Computed values

GeSi3 in P3m1, P substituting for Si (site 6 of 9), 11.1% P by LDA (remark: doubtful) → net magnetic moment of the simulation cell (spin only) 0.131 μB, max. atomic spin moment ms 0.055 μB
In5P3As2 in Cm, neutral In vacancy (site 3 of 5), 30-atom cell by PBEsol → net magnetic moment of the simulation cell (spin only) 0.999 μB, max. atomic spin moment ms 0.116 μB
rhombohedral Mn3MgLi2O8 in #166, neutral lithium vacancy (VLi), 28-atom supercell by r2SCAN → net magnetic moment of the simulation cell (spin only) 17 μB, max. atomic spin moment ms 2.896 μB
manganese aluminate spinel, neutral aluminum vacancy (VAl), 28-atom supercell by LDA (remark: doubtful) → net magnetic moment of the simulation cell (spin only) 0.001 μB, max. atomic spin moment ms 4.090 μB
Mo2Se3Te in P3m1, As substituting for Te, 1 in 4 by PBE+D3(BJ) (remark: doubtful: the moment doesn't fit the electron count, so bands are partly filled on this k-mesh) → net magnetic moment of the simulation cell (spin only) 0.727 μB, max. atomic spin moment ms 0.103 μB
tetragonal TiZrHf2O8 in #82, neutral titanium vacancy (VTi), 48-atom supercell by PW91 → net magnetic moment of the simulation cell (spin only) 4 μB, max. atomic spin moment ms 0.754 μB
orthorhombic FePI in #31, neutral phosphorus vacancy (VP), 24-atom supercell by PBEsol (remark: doubtful: the moment doesn't fit the electron count, so bands are partly filled on this k-mesh) → net magnetic moment of the simulation cell (spin only) 0.852 μB, max. atomic spin moment ms 0.346 μB
rhombohedral AlScN2 in #160, neutral aluminum vacancy (VAl), 28-atom supercell by LDA → net magnetic moment of the simulation cell (spin only) 3 μB
rutile MgF2 in P42/mnm, neutral Mg vacancy, 24-atom cell by r2SCAN+rVV10 → net magnetic moment of the simulation cell (spin only) 2 μB
monoclinic Zn2MgO3 in #8, copper atom occupying a zinc lattice site (CuZn) (site 2 of 4), on 1 of 12 sublattice sites by PBEsol → net magnetic moment of the simulation cell (spin only) 0.999 μB, max. atomic spin moment ms 0.580 μB
tetragonal SnHfO4 in #141, antimony atom occupying a hafnium lattice site (SbHf), on 1 of 4 sublattice sites by r2SCAN (remark: doubtful) → net magnetic moment of the simulation cell (spin only) 0.086 μB, max. atomic spin moment ms 0.024 μB
tetragonal SnZrBa2O6 in #123, phosphorus atom occupying an oxygen lattice site (PO) (next to 2 Zr), on 1 of 24 sublattice sites by SCAN → net magnetic moment of the simulation cell (spin only) 1 μB, max. atomic spin moment ms 0.327 μB